Simulation summary

We ran r2SCAN with HSE06 band edges on interstitial Na in zinc-blende GaAs (F-43m) (with the pure elements as reservoirs) (remark: a lower state may be missing; not checked against measurements) and found that its formation energy for E_F in the middle of the band gap is 0.62 eV and its ground-state defect charge for E_F − E_V = E_g/2 is 1 e.
We ran HSE06 on Na in an interstitial position (Na_i) in α-Si3N4 (P31c) (with the pure elements as reservoirs) (remark: a lower state may be missing; not checked against measurements) and found that its formation energy for E_F in the middle of the band gap is -0.06 eV, its ground-state defect charge for E_F − E_V = E_g/2 is 1 e and its formation energy (charge +1, Fermi level at VBM) is -3.13 eV.
When Ga at the C position (GaC) in 4H-SiC (on the 2b site with 4 Si neighbours at a mean 1.88 Å, with the pure elements as reservoirs) is calculated with HSE06 (remark: not checked against measurements), the formation energy for E_F in the middle of the band gap is 6.70 eV, the ground-state defect charge for E_F − E_V = E_g/2 is 0.00 e, the formation energy (charge +2, Fermi level at VBM) is 4.92 eV, the formation energy (charge +1, Fermi level at VBM) is 5.51 eV, the formation energy (charge 0, Fermi level at VBM) is 6.70 eV and the formation energy (charge -1, Fermi level at VBM) is 8.35 eV.
When Zr at the Mg position (ZrMg) in rock-salt MgO (with the pure elements as reservoirs) is calculated with HSE06 (remark: a hybrid suits this metal reservoir poorly; not checked against measurements), the formation energy for E_F in the middle of the band gap is -0.43 eV, the ground-state defect charge for E_F − E_V = E_g/2 is 2 e, the formation energy (charge +2, Fermi level at VBM) is -6.97 eV, the formation energy (charge +1, Fermi level at VBM) is -2.08 eV and the formation energy (charge 0, Fermi level at VBM) is 3.78 eV.
We ran rev-vdW-DF2 with HSE06 band edges on Zr at the Be position (ZrBe) in bromellite (BeO) (with the pure elements as reservoirs) (remark: not converged with the cell's size; an unsure finite-size correction; not checked against measurements) and found that its formation energy for E_F in the middle of the band gap is 5.66 eV and its ground-state defect charge for E_F − E_V = E_g/2 is 2 e.
When Ag on Ge's site in GeSi3 (P-4m2) (an ordered alloy, with the pure elements as reservoirs) is calculated with rev-vdW-DF2 with HSE06 band edges (remark: not checked against measurements), the formation energy for E_F in the middle of the band gap is 2.41 eV and the ground-state defect charge for E_F − E_V = E_g/2 is 0.00 e.
We ran r2SCAN with HSE06 band edges on C at the O position (CO) in tungsten oxide WO3 (P2_1/c) (on the 4e site with 2 W neighbours at a mean 1.97 Å, with the pure elements as reservoirs) (remark: a lower state may be missing; an unsure finite-size correction; not checked against measurements) and found that its formation energy for E_F in the middle of the band gap is -2.09 eV and its ground-state defect charge for E_F − E_V = E_g/2 is 6 e.
We ran r2SCAN with HSE06 band edges on Cl in an interstitial position (Cl_i) in rhombohedral BaTiO3 (with the pure elements as reservoirs) (remark: a lower state may be missing; the guest may have taken a host atom's site; not checked against measurements) and found that its formation energy for E_F in the middle of the band gap is 3.64 eV and its ground-state defect charge for E_F − E_V = E_g/2 is 1 e.
We ran rev-vdW-DF2 with HSE06 band edges on Sn on Al's site in alpha-AlF3 (R-3c) (with the pure elements as reservoirs) (remark: not checked against measurements) and found that its formation energy for E_F in the middle of the band gap is 5.96 eV and its ground-state defect charge for E_F − E_V = E_g/2 is 1 e.
We ran rev-vdW-DF2 with HSE06 band edges on Cd at the Y position (CdY) in C-type Y2O3 (on the 8a site with 6 O neighbours at a mean 2.28 Å, with the pure elements as reservoirs) (remark: not checked against measurements) and found that its formation energy for E_F in the middle of the band gap is 6.62 eV and its ground-state defect charge for E_F − E_V = E_g/2 is -1 e.
We ran rev-vdW-DF2 with HSE06 band edges on W at the In position (WIn) in zinc-blende InAs (F-43m) (with the pure elements as reservoirs) (remark: not checked against measurements) and found that its formation energy for E_F in the middle of the band gap is 2.56 eV and its ground-state defect charge for E_F − E_V = E_g/2 is 1 e.
We ran HSE06 on interstitial W in ZrSiO4 (I41/amd) (with the pure elements as reservoirs) (remark: a lower state may be missing; a hybrid suits this metal reservoir poorly; not checked against measurements) and found that its formation energy for E_F in the middle of the band gap is 6.00 eV, its ground-state defect charge for E_F − E_V = E_g/2 is 2 e, its formation energy (charge +5, Fermi level at VBM) is -9.01 eV, its formation energy (charge +3, Fermi level at VBM) is -3.59 eV, its formation energy (charge +2, Fermi level at VBM) is -0.45 eV and its formation energy (charge +1, Fermi level at VBM) is 3.77 eV.
We ran r2SCAN+rVV10 with HSE06 band edges on As in an interstitial position (As_i) in rhombohedral Sb2Te3 (with the pure elements as reservoirs) (remark: an unsure finite-size correction; a lower state may be missing; not checked against measurements) and found that its formation energy for E_F in the middle of the band gap is 1.75 eV and its ground-state defect charge for E_F − E_V = E_g/2 is -1 e.
When Mo at the Al position (MoAl) in w-AlN (with the pure elements as reservoirs) is calculated with r2SCAN with HSE06 band edges (remark: not checked against measurements), the formation energy for E_F in the middle of the band gap is 4.63 eV and the ground-state defect charge for E_F − E_V = E_g/2 is 1 e.
We ran rev-vdW-DF2 with HSE06 band edges on Li in an interstitial position (Li_i) in C-type La2O3 (with the pure elements as reservoirs) (remark: a lower state may be missing; not checked against measurements) and found that its formation energy for E_F in the middle of the band gap is -1.05 eV and its ground-state defect charge for E_F − E_V = E_g/2 is 1 e.
When W on Mo's site in 3R-MoS2 (R3m) (with the pure elements as reservoirs) is calculated with HSE06 (remark: a hybrid suits this metal reservoir poorly; not checked against measurements), the formation energy for E_F in the middle of the band gap is 0.16 eV, the ground-state defect charge for E_F − E_V = E_g/2 is 0.00 e and the formation energy (charge 0, Fermi level at VBM) is 0.16 eV.